DFT results

single H trapped at an O vacancy in amorphous In–Ga–O with an In:Ga cation ratio of 1:5, average over sites
functional: HSE06 (relaxed in HSE06) + transition-state theory with r2SCAN prefactors
remark: a learned potential made the glass; not checked against measurements
log10(k/s⁻¹) for the lowest-barrier M–H → hydroxyl conversion at 100 °C, q = +1: -3.5
log10(k/s⁻¹) for the lowest-barrier M–H → hydroxyl conversion at 250 °C, q = +1: 1.3
log10(k/s⁻¹) for the lowest-barrier M–H → hydroxyl conversion at 400 °C, q = +1: 4.0

an O vacancy in amorphous InGaZnO4 of low density (5.24 g/cm³), mean over sites
functional: HISS + transition-state theory with r2SCAN prefactors
remark: a learned potential made the glass; not checked against measurements
log10 rate constant (s⁻¹) at 100 °C for the lowest-barrier vacancy migration step, q = +2: 2.6
log10 rate constant (s⁻¹) at 250 °C for the lowest-barrier vacancy migration step, q = +2: 5.6
log10 rate constant (s⁻¹) at 400 °C for the lowest-barrier vacancy migration step, q = +2: 7.3

an interstitial H2 molecule in amorphous In-Ga-Zn oxide (In:Ga:Zn = 2:2:1), mean over sites beside voids
functional: HSE06 + transition-state theory with r2SCAN prefactors
remark: a learned potential made the glass; not checked against measurements
decimal logarithm of the per-second rate of the lowest-barrier step from H2 to a metal-bonded H plus a hydroxyl group at 100 °C, charge 0: 3.6
decimal logarithm of the per-second rate of the lowest-barrier step from H2 to a metal-bonded H plus a hydroxyl group at 250 °C, charge 0: 6.0
decimal logarithm of the per-second rate of the lowest-barrier step from H2 to a metal-bonded H plus a hydroxyl group at 400 °C, charge 0: 7.4

O vacancy occupied by two H in amorphous In-Ga-Zn oxide with In:Ga:Zn = 2:1:1, average over sites
functional: HISS + transition-state theory with r2SCAN prefactors
remark: a learned potential made the glass; not checked against measurements
lg of the lowest-barrier 2 metal–H → metal–H + hydroxyl rate in s⁻¹, 0 charge state, 100 °C: -1.8
lg of the lowest-barrier 2 metal–H → metal–H + hydroxyl rate in s⁻¹, 0 charge state, 250 °C: 2.4
lg of the lowest-barrier 2 metal–H → metal–H + hydroxyl rate in s⁻¹, 0 charge state, 400 °C: 4.9

an O vacancy holding one H in amorphous In-Ga-Zn oxide (In:Ga:Zn = 1:3:6), mean over sites
functional: r2SCAN + transition-state theory
remark: a learned potential made the glass; not checked against measurements
common logarithm of the jump frequency in s⁻¹ for the lowest-barrier H migration step among metal cations, charge state +1, at 100 °C: -6.5
common logarithm of the jump frequency in s⁻¹ for the lowest-barrier H migration step among metal cations, charge state +1, at 250 °C: -0.9
common logarithm of the jump frequency in s⁻¹ for the lowest-barrier H migration step among metal cations, charge state +1, at 400 °C: 2.2

hydrogen interstitial (H_i) in amorphous Ga-Zn oxide with Ga:Zn = 1:1, average over sites
functional: HISS + transition-state theory with r2SCAN prefactors
remark: a learned potential made the glass; not checked against measurements; in r2SCAN it would probably ionise first at some sites; a larger cell would probably lower r2SCAN's barrier at some sites
log10(k/s⁻¹) for the lowest-barrier M–H → hydroxyl conversion at 100 °C, q = -1: -7.5
log10(k/s⁻¹) for the lowest-barrier M–H → hydroxyl conversion at 250 °C, q = -1: -1.5
log10(k/s⁻¹) for the lowest-barrier M–H → hydroxyl conversion at 400 °C, q = -1: 1.9

an interstitial H2 molecule in amorphous In-Ga oxide (In:Ga = 1:1), mean over sites beside voids
functional: HSE06 + transition-state theory with r2SCAN prefactors
remark: a learned potential made the glass; not checked against measurements
log10(Γ/s⁻¹) for H2 site-to-site hopping via the lowest barrier, q = 0, T = 100 °C: -0.6
log10(Γ/s⁻¹) for H2 site-to-site hopping via the lowest barrier, q = 0, T = 250 °C: 3.1
log10(Γ/s⁻¹) for H2 site-to-site hopping via the lowest barrier, q = 0, T = 400 °C: 5.1

interstitial molecular H2 in amorphous In-Ga-Zn-O with In:Ga:Zn of 2:1:3, mean over sites next to voids
functional: HSE06 (relaxed in HSE06) + transition-state theory with r2SCAN prefactors
remark: a learned potential made the glass; not checked against measurements
log10(Γ/s⁻¹) for H2 site-to-site hopping via the lowest barrier, q = 0, T = 100 °C: -1.7
log10(Γ/s⁻¹) for H2 site-to-site hopping via the lowest barrier, q = 0, T = 250 °C: 2.3
log10(Γ/s⁻¹) for H2 site-to-site hopping via the lowest barrier, q = 0, T = 400 °C: 4.6

hydrogen interstitial defect in amorphous In-Ga-Zn oxide of metal composition In:Ga:Zn = 2:3:1, average over sites
functional: DD-PBE0 + transition-state theory with r2SCAN prefactors
remark: a learned potential made the glass; not checked against measurements; in r2SCAN it would probably ionise first at some sites
common logarithm of the jump frequency in s⁻¹ for the lowest-barrier H migration step among metal cations, charge state -1, at 100 °C: 0.5
common logarithm of the jump frequency in s⁻¹ for the lowest-barrier H migration step among metal cations, charge state -1, at 250 °C: 4.1
common logarithm of the jump frequency in s⁻¹ for the lowest-barrier H migration step among metal cations, charge state -1, at 400 °C: 6.2

(H2)_i in a-InZnO (In:Zn = 5:1), mean over sites next to voids
functional: DD-PBE0 + transition-state theory with r2SCAN prefactors
remark: a learned potential made the glass; not checked against measurements
log10(Γ/s⁻¹) for H2 site-to-site hopping via the lowest barrier, q = 0, T = 100 °C: 0.4
log10(Γ/s⁻¹) for H2 site-to-site hopping via the lowest barrier, q = 0, T = 250 °C: 3.8
log10(Γ/s⁻¹) for H2 site-to-site hopping via the lowest barrier, q = 0, T = 400 °C: 5.7

an interstitial H2 molecule in amorphous In-Ga-Zn oxide (In:Ga:Zn = 5:1:3), mean over sites beside voids
functional: DD-PBE0 + transition-state theory with r2SCAN prefactors
remark: a learned potential made the glass; not checked against measurements
log10(Γ/s⁻¹) for H2 site-to-site hopping via the lowest barrier, q = 0, T = 100 °C: -4.1
log10(Γ/s⁻¹) for H2 site-to-site hopping via the lowest barrier, q = 0, T = 250 °C: 0.6
log10(Γ/s⁻¹) for H2 site-to-site hopping via the lowest barrier, q = 0, T = 400 °C: 3.3

O-vacancy defect in a-In-Ga-Zn-O of metal composition In:Ga:Zn = 3:2:1 (atomic), average over sites
functional: r2SCAN + transition-state theory
remark: a learned potential made the glass; not checked against measurements
log10 rate constant (s⁻¹) at 100 °C for the lowest-barrier vacancy migration step, q = +2: 4.7
log10 rate constant (s⁻¹) at 250 °C for the lowest-barrier vacancy migration step, q = +2: 7.0
log10 rate constant (s⁻¹) at 400 °C for the lowest-barrier vacancy migration step, q = +2: 8.3

interstitial molecular H2 in amorphous In-Ga-Zn-O with In:Ga:Zn of 10:1:1, mean over sites next to voids
functional: HSE06 (relaxed in HSE06) + transition-state theory with r2SCAN prefactors
remark: a learned potential made the glass; not checked against measurements
log10(Γ/s⁻¹) for H2 site-to-site hopping via the lowest barrier, q = 0, T = 100 °C: -1.9
log10(Γ/s⁻¹) for H2 site-to-site hopping via the lowest barrier, q = 0, T = 250 °C: 2.2
log10(Γ/s⁻¹) for H2 site-to-site hopping via the lowest barrier, q = 0, T = 400 °C: 4.4

O vacancy occupied by two H in amorphous In-Ga oxide with In:Ga = 1:2, average over sites
functional: r2SCAN + transition-state theory
remark: a learned potential made the glass; not checked against measurements
common logarithm of the jump frequency in s⁻¹ for the lowest-barrier H migration step among metal cations, charge state 0, at 100 °C: 2.4
common logarithm of the jump frequency in s⁻¹ for the lowest-barrier H migration step among metal cations, charge state 0, at 250 °C: 5.5
common logarithm of the jump frequency in s⁻¹ for the lowest-barrier H migration step among metal cations, charge state 0, at 400 °C: 7.2

O vacancy filled by one H in amorphous In-Ga-Zn oxide, In:Ga:Zn atomic ratio 1:1:2, average over sites
functional: HISS + transition-state theory with r2SCAN prefactors
remark: a learned potential made the glass; not checked against measurements
common logarithm of the jump frequency in s⁻¹ for the lowest-barrier H migration step among metal cations, charge state +1, at 100 °C: -12.3
common logarithm of the jump frequency in s⁻¹ for the lowest-barrier H migration step among metal cations, charge state +1, at 250 °C: -5.0
common logarithm of the jump frequency in s⁻¹ for the lowest-barrier H migration step among metal cations, charge state +1, at 400 °C: -0.9

O vacancy filled by one H in amorphous In-Ga-Zn oxide, In:Ga:Zn atomic ratio 1:1:4, average over sites
functional: HISS + transition-state theory with r2SCAN prefactors
remark: a learned potential made the glass; not checked against measurements; in r2SCAN it would probably ionise first at some sites
log10(k/s⁻¹) for the lowest-barrier M–H → hydroxyl conversion at 100 °C, q = +1: -7.5
log10(k/s⁻¹) for the lowest-barrier M–H → hydroxyl conversion at 250 °C, q = +1: -1.6
log10(k/s⁻¹) for the lowest-barrier M–H → hydroxyl conversion at 400 °C, q = +1: 1.7